DFT results

| crystal | system | method | solute local moment [Bohr magnetons] | total magnetization change on defect formation [Bohr magnetons] |
|---|---|---|---|---|
| ferrite (Fe) | substitutional tungsten atom | DFT-PBEsol | -0.4 | -2.8 |